{"compound": "monoclinic V3Mn3Sn2", "space_group": "No. 6", "system": "under 5 GPa", "method": "AM05", "magnetic moment [Bohr magnetons per atom]": 0.41}
{"compound": "YVF7", "space_group": "P21/m", "method": "PBE+U", "magnetic moment [Bohr magnetons per atom]": 0.11}